Calculated properties

formula, symmetry, functional, remark, formation energy [eV/atom]
Sc2Ti2BiSb, I4mm, GGA-PBEsol, -, -0.61
YPtAu4, F-43m, SevenNet-l3i5 (machine-learned potential), -, -0.41
intermetallic Ti2TaMoRh2, "P4mm, tetragonal", GGA-PBEsol, -, -0.38
intermetallic TiRuFeAl, "F-43m, cubic", GGA-PBEsol, -, -0.60
Nb3MoAl2B2 (niobium molybdenum aluminum boride), "P3m1, trigonal", TPSS, -, -0.39
Hg3Cd2S5 (mercury cadmium sulfide), "R3m, rhombohedral", rev-vdW-DF2, -, -0.28
MgHgS2 (magnesium mercury sulfide), "P21/m, monoclinic", HSE, doubtful: it includes the strain energy of another functional's geometry, -0.78
Pb5Se4Te, "P-6m2, hexagonal", PET-OMat-S (machine-learned potential), -, -0.45
SrLaRu2Si2 (strontium lanthanum ruthenium silicide), "P4mm, tetragonal", HSE, -, -0.80
MoCo5, Cmmm, SevenNet-0 (machine-learned potential), -, -0.08
BaSrPb4O6 (barium strontium lead oxide), "Amm2, orthorhombic", optB88-vdW, doubtful: it includes the strain energy of another functional's geometry, -1.82
Ag2Cu4Au3Sn3, P3m1, r²SCAN, doubtful: it includes the strain energy of another functional's geometry, 0.09
Nb2VSiGe5, C2, PET-MAD-S 1.6 (machine-learned potential), -, -0.28
BeZrIrAl, F-43m, r²SCAN, -, -0.70
YAgSi (yttrium silver silicide), "P-62m, hexagonal", rev-vdW-DF2, -, -0.62
intermetallic TaMn2Ga, "P4/mmm, tetragonal", rMS-RPBEl, -, -0.20
Tl3SeO4F, I4/mcm, GGA-PBEsol, -, -1.01
C6H4F4Br2Bi2, P-1, DFT-LDA, -, -0.25
CdCu2S2Se2Sn, "Amm2, orthorhombic", GGA-PBEsol, -, -0.38
K3FeO4, I4/mmm, r²SCAN, -, -1.43
intermetallic LaCoAlGa, "Cmc21, orthorhombic", GGA-PBEsol, -, -0.51
F3In2P3Sc2, "C2, monoclinic", HSE, -, -1.83
intermetallic NbWNi2Rh2, "Imm2, orthorhombic", HSE, -, -0.02
Cd7Se3Te4, "R3m, rhombohedral", mBEEF, doubtful: it includes the strain energy of another functional's geometry, -0.60